Computed values

Measurements on MnZn3 (α) find an ordered moment of 2.5 μB (for Mn, neutron diffraction). MnZn<sub>3</sub> (Pm-3m, cubic) was studied in DFT (PBE) (remark: not the ground state), where its mean density of states in a window of roughly ±0.2 eV centred on E<sub>F</sub> equals 0.572 states/eV per atom, its mean magnitude of the group velocity on the Fermi surface equals 5.031 10⁵ m/s, its spin polarisation near the Fermi level equals -27.95 % and its maximum local spin moment equals 2.791 μB.
SrHg<sub>2</sub>PAs (P4mm, tetragonal) was studied in RPBE (remark: doubtful), where its mean density of states in a window of roughly ±0.2 eV centred on E<sub>F</sub> equals 0.064 states/eV per atom.
2H-tantalum disulphide (P6<sub>3</sub>/mmc, hexagonal) was studied in r²SCAN+rVV10, where its mean density of states in a window of roughly ±0.2 eV centred on E<sub>F</sub> equals 0.725 states/eV per atom.
Ti<sub>3</sub>PtSi<sub>4</sub> (Pm, monoclinic) was studied in DFT (r2SCAN), where its mean density of states in a window of roughly ±0.2 eV centred on E<sub>F</sub> equals 0.571 states/eV per atom.
1T-platinum(IV) selenide (+1% biaxial strain parallel to (0001)) was studied in rev-vdW-DF2, where its mean density of states in a window of roughly ±0.2 eV centred on E<sub>F</sub> equals 0.251 states/eV per atom, its mean magnitude of the group velocity on the Fermi surface equals 4.507 10⁵ m/s, its total energy per atom referenced to zero strain equals 2.235 meV atom⁻¹ and its mean in-plane stress σ<sub>∥</sub> (positive = tensile) equals 1.742 GPa.
Within AM05, gamma-TiCu (P4/nmm) (+1.6% uniaxial strain along [100]) is found to have a mean density of states in a window of roughly ±0.2 eV centred on E<sub>F</sub> of 0.629 states/eV per atom and a mean magnitude of the group velocity on the Fermi surface of 3.730 10⁵ m/s.
YHg (Pm-3m, cubic) (+1% biaxial strain parallel to (001)) was studied in LDA (VWN), where its mean density of states in a window of roughly ±0.2 eV centred on E<sub>F</sub> equals 1.194 states/eV per atom and its mean magnitude of the group velocity on the Fermi surface equals 3.137 10⁵ m/s.
dibismuth tetroxide (P4<sub>2</sub>/mnm, tetragonal) (at 8 GPa) was studied in LAK, where its mean density of states in a window of roughly ±0.2 eV centred on E<sub>F</sub> equals 0.338 states/eV per atom.
CaCu<sub>3</sub>Zn<sub>2</sub> (Cmmm, orthorhombic) (-3% biaxial strain parallel to (010)) was studied in DFT (PBEsol), where its mean density of states in a window of roughly ±0.2 eV centred on E<sub>F</sub> equals 0.444 states/eV per atom.
BC8 elemental tin was studied in DFT (PBE), where its mean density of states in a window of roughly ±0.2 eV centred on E<sub>F</sub> equals 0.288 states/eV per atom.
Within optB88-vdW, CoPd<sub>3</sub>Ge<sub>2</sub>Si<sub>2</sub> (Pm, monoclinic) (at 9 GPa) is found to have a mean density of states in a window of roughly ±0.2 eV centred on E<sub>F</sub> of 0.294 states/eV per atom.
HfPdSi<sub>4</sub> (Amm2, orthorhombic) (at 4 GPa) was studied in PW91, where its mean density of states in a window of roughly ±0.2 eV centred on E<sub>F</sub> equals 0.469 states/eV per atom.
Within DFT (r2SCAN), TaTiSi<sub>2</sub> (Pmmm, orthorhombic) is found to have a mean density of states in a window of roughly ±0.2 eV centred on E<sub>F</sub> of 0.490 states/eV per atom and a mean magnitude of the group velocity on the Fermi surface of 5.508 10⁵ m/s.
Within revPBE, CoCuAl<sub>2</sub> (P4/mmm, tetragonal) is found to have a mean density of states in a window of roughly ±0.2 eV centred on E<sub>F</sub> of 0.314 states/eV per atom, a mean magnitude of the group velocity on the Fermi surface of 6.563 10⁵ m/s, a spin polarisation near the Fermi level of 9.49 % and a maximum local spin moment of 0.595 μB.
SrCaAl<sub>4</sub>Si<sub>4</sub> (P2/m, monoclinic) was studied in DFT (PBEsol) (remark: doubtful), where its mean density of states in a window of roughly ±0.2 eV centred on E<sub>F</sub> equals 0.116 states/eV per atom.
Within SCAN, Ti<sub>6</sub>SnSb (P-6m2, hexagonal) (at 7.5 GPa) is found to have a mean density of states in a window of roughly ±0.2 eV centred on E<sub>F</sub> of 1.106 states/eV per atom.
Within DFT (LDA), TaV<sub>2</sub>CN<sub>2</sub> (Amm2, orthorhombic) (-2.4% biaxial strain parallel to (001)) is found to have a mean density of states in a window of roughly ±0.2 eV centred on E<sub>F</sub> of 0.570 states/eV per atom.
B2 IrAl was studied in DFT (PBE) (remark: doubtful), where its mean density of states in a window of roughly ±0.2 eV centred on E<sub>F</sub> equals 0.285 states/eV per atom.
WMo<sub>2</sub>CrN<sub>4</sub> (P3m1, trigonal) (uniaxially strained by -4.5% along [0001]) was studied in DFT (PBE), where its mean density of states in a window of roughly ±0.2 eV centred on E<sub>F</sub> equals 0.508 states/eV per atom.
Within DFT (LDA), Ti<sub>2</sub>CN (R-3m, rhombohedral) (uniaxially strained by +1.6% along [0001]) is found to have a mean density of states in a window of roughly ±0.2 eV centred on E<sub>F</sub> of 0.330 states/eV per atom.
face-centered cubic palladium (at 10 GPa) was studied in DFT (LDA), where its mean density of states in a window of roughly ±0.2 eV centred on E<sub>F</sub> equals 2.131 states/eV per atom and its mean magnitude of the group velocity on the Fermi surface equals 2.970 10⁵ m/s.
Within DFT (r2SCAN), TaVN2 (Pmm2) (-3% uniaxial strain along [100]) is found to have a mean density of states in a window of roughly ±0.2 eV centred on E<sub>F</sub> of 0.087 states/eV per atom, a total energy per atom referenced to zero strain of 24.52 meV atom⁻¹ and an axial stress under uniaxial loading (tensile positive) of -27.30 GPa.
Within DFT (r2SCAN), Ti4Si3Ge (P2/m) is found to have a mean density of states in a window of roughly ±0.2 eV centred on E<sub>F</sub> of 0.492 states/eV per atom.
Experiment gives VB2 (P6/mmm) a Young's modulus of 510 GPa. Within r²SCAN+rVV10, AlB2-type VB2 (P6/mmm) is found to have a mean density of states in a window of roughly ±0.2 eV centred on E<sub>F</sub> of 0.378 states/eV per atom, a mean magnitude of the group velocity on the Fermi surface of 5.096 10⁵ m/s, a polycrystalline shear modulus in the Voigt-Reuss-Hill approximation of 259.2 GPa, an E<sub>VRH</sub> of 603.7 GPa, a C<sub>11</sub> of 727.1 GPa and a C<sub>12</sub> of 123.2 GPa.